formula	system	functional	remark	thermochemical threshold E$_{th}$(0 K) [eV]
ZnCl$_2$⁻/ZnCl$_2$(py) DEA channel (gas phase, intact pyridine as the neutral fragment)	py: pyridine	B2GP-PLYP-D3(BJ)//ωB97X-D3(BJ)	not checked against measurements	0.08
the gas-phase ion-pair formation e⁻ + Si(iPr)Cl2 → SiCl2⁻ + iPr⁺ + e⁻	-	B2GP-PLYP-D3(BJ)//ωB97X-D3(BJ)	not checked against measurements	7.95
gas-phase dissociative ionization e⁻ + YMe2 → YMe⁺ + CH3 + 2 e⁻	-	PBE0-D3(BJ)//ωB97X-D3(BJ)	not checked against measurements	8.49
electron-induced heterolysis RuCl(NH$_2$) → RuCl⁺ + NH$_2$⁻ in the gas phase	-	PBE0-D3(BJ)//ωB97X-D3(BJ)	not checked against measurements	10.67
gas-phase dissociative ionization e⁻ + VO(OMe)3 → VO(OMe)2⁺ + OCH3 + 2 e⁻	-	ωB97M-V//ωB97X-D3(BJ)	not checked against measurements	11.67
the gas-phase dissociative ionization e⁻ + AlH(iPr) → Al(iPr) + H⁺ + 2 e⁻	-	B2GP-PLYP-D3(BJ)//ωB97X-D3(BJ)	not checked against measurements	15.55
BCl$_2$⁺ + AsH$_3$ + 2e⁻ channel in electron ionization of gas-phase BCl$_2$(AsH$_3$)	-	CCSD(T)//ωB97X-D3(BJ)	not checked against measurements	7.71
gas-phase ion-pair formation e⁻ + TaEtCl → TaEt⁺ (rearranged) + Cl⁻ + e⁻	-	r2SCAN-D4//ωB97X-D3(BJ)	not checked against measurements; a ground state's spin is unsure	8.16
reaction GeH(NH$_2$)$_2$(g) + e⁻ → GeH(NH$_2$)(g) + NH$_2$⁻(g)	-	CCSD(T)//ωB97X-D3(BJ)	not checked against measurements	1.10
gas-phase dissociative electron attachment e⁻ + AlCl2(NEt2) → AlCl(NEt2)⁻ + Cl	-	B2GP-PLYP-D3(BJ)//ωB97X-D3(BJ)	not checked against measurements	3.39
gas-phase dissociative ionization e⁻ + BMeEt → BMe + C2H5⁺ + 2 e⁻	-	ωB97M-V//ωB97X-D3(BJ)	not checked against measurements	10.95
gas-phase dissociative electron attachment e⁻ + GaH2(NHMe) → GaH(NHMe) + H⁻	-	B2GP-PLYP-D3(BJ)//ωB97X-D3(BJ)	not checked against measurements	2.91
dissociative ionization of gaseous OsI₃ into OsI₂ + I⁺ + 2 e⁻ by electron impact	-	ωB97M-V//ωB97X-D3(BJ)	not checked against measurements; includes a large, rough spin-orbit shift	12.11
gas-phase dissociative electron attachment e⁻ + Ga(NEtMe)3 → Ga(NEtMe)2⁻ + NEtMe	-	ωB97M-V//ωB97X-D3(BJ)	not checked against measurements	1.43
gas-phase dissociative ionization e⁻ + AlMe2 → AlMe + CH3⁺ + 2 e⁻	-	ωB97M-V//ωB97X-D3(BJ)	not checked against measurements	11.50
gas-phase ion-pair formation e⁻ + B(vinyl)Cl2 → B(vinyl)Cl⁺ + Cl⁻ + e⁻	-	B2GP-PLYP-D3(BJ)//ωB97X-D3(BJ)	not checked against measurements	8.25